{"compound": "orthorhombic LaWB4", "space_group": "#55", "method": "r2SCAN, of the electrons alone, at long wavelengths", "index of refraction": 5.240, "optical anisotropy Δn": 0.440}
{"compound": "trigonal Ga6W7(PO4)6Te14", "space_group": "#143", "method": "r2SCAN with spin-orbit coupling", "r²SCAN spin-splitting energy ΔE at the VBM [meV]": 459, "r2SCAN spin splitting at the conduction band minimum [meV]": 188, "r2SCAN VBM valley splitting [meV]": 459}